Computed values

bare Mo(110) surface, reaction Ru(tmm)(CO)3 → Ru(tmm)(CO)2* + CO* (Ru(tmm)(CO)3 = tricarbonyl(trimethylenemethane)ruthenium) at a full inhibitor layer of aniline (bound by aniline → C6H6N* + ½ H2; 2.6 per nm²), 1.54 nm² supercell, gas pressure 10 Pa | transition-state theory on r2SCAN+rVV10 (remark: not checked against measurements; from a constrained structure, not a true saddle; the inhibitors move aside, over an unknown barrier; the top may be a constrained point on the way into the layer; with estimated vibrations) | E_a(from adsorbed state, 250 °C) in the Arrhenius rate law 0.90 eV | log10 of the pre-exponential factor for the reaction from the adsorbed state in s⁻¹ at 250 °C 10.8 | log10[k(250 °C)/s⁻¹] for the adsorbed precursor state reacting 2.2 | log10(k_−1/s⁻¹) for the reverse step at 250 °C 4.8 | log10 of the one-way (forward) rate per site in s⁻¹ at 250 °C, with no reverse reaction -7.1
amorphous HfO₂ with 6.7 OH/nm², reaction O-H* + HfCp(NMe2)3 → O-Hf(C5H5)(NMe2)2* + HNMe2 (HfCp(NMe2)3 = (cyclopentadienyl)tris(dimethylamido)hafnium) at a full inhibitor layer of CF3COOH (bound by CF3COOH + OH* → C2O2F3* + H2O; 4.2 per nm²), 1.19 nm² supercell, gas pressure 10 Pa | transition-state theory on ωB97M-V//r2SCAN+rVV10 (remark: not checked against measurements; an unconfirmed saddle; one patch of a glass that a learned potential made; with estimated vibrations) | E_a(from adsorbed state, 250 °C) in the Arrhenius rate law 1.75 eV | log10[k(250 °C)/s⁻¹] for the adsorbed precursor state reacting -6.2 | log10 of the reaction probability per impingement at T = 250 °C -18.8
bare Cu(111) surface, reaction HfCl4 → HfCl3* + Cl* at a full inhibitor layer of hexafluoroacetylacetone (enol) (bound by Hhfac → C5HO2F6* + ½ H2; 2.7 per nm²), less one molecule per cell,, 1.48 nm² supercell, gas pressure 10 Pa | transition-state theory on r2SCAN+rVV10 (remark: not checked against measurements; the inhibitors move aside, over an unknown barrier; with estimated vibrations) | E_a(from adsorbed state, 250 °C) in the Arrhenius rate law 0.27 eV | log10 of the pre-exponential factor for the reaction from the adsorbed state in s⁻¹ at 250 °C 13.1 | log10[k(250 °C)/s⁻¹] for the adsorbed precursor state reacting 10.5 | log10(k_−1/s⁻¹) for the reverse step at 250 °C 10.9 | log10 of the one-way (forward) rate per site in s⁻¹ at 250 °C, with no reverse reaction 4.1
amorphous SiO2 with 4.1 OH per nm², reaction O-H* + Ru(chd)(CO)3 → O-Ru(CO)3(chd·H)* (Ru(chd)(CO)3 = tricarbonyl(1,3-cyclohexadiene)ruthenium), 1.45 nm² cell, gas at 10 Pa | transition-state theory on optB88-vdW//r2SCAN+rVV10 (remark: r2SCAN+rVV10 missed its lab check on sticking probabilities; an approximate top, which may be no true saddle; one patch of a glass that a learned potential made; the slab has a lower form) | E_a(from adsorbed state, 250 °C) in the Arrhenius rate law 0.71 eV | log10[k(250 °C)/s⁻¹] for the adsorbed precursor state reacting 6.5 | log10(k_−1/s⁻¹) for the reverse step at 250 °C 9.5 | log10 of the one-way (forward) rate per site in s⁻¹ at 250 °C, with no reverse reaction 1.9